Computed values

formula  symmetry  system  functional  electron affinity (EA) [eV]
(10-10) Pb2S3Se3Sn4 surface  No. 164  7.2 Å thick film  HSE  4.23